Calculated properties

compound & symmetry & theory & F 2p electron count per atom (filled states) & barycentre of the filled part of the F 2p band referenced to the valence band edge E$_{v}$ [eV] \\
\hline
LaCl$_{2}$F & #15 & r2SCAN & 5.4 & -3.11 \\